First-principles data

- FrPtCl5F (Cm): PET-MAD-S 1.6 (machine-learned potential) (remark: doubtful: the cell and its end members may not have kept one structure) E_mix (ref. FrPtF6 and FrPtCl6, both R-3m) -16.00 meV/atom
- FrPtClF5 (Cm): PBEsol (remark: doubtful: the cell and its end members may not have kept one structure) E_mix (ref. FrPtF6 and FrPtCl6, both R-3m) -4.861 meV/atom